First-principles data

PBEsol predicts that BaGaNiPd (space group R3m, No. 160) has a volume of 22 Å³ per atom.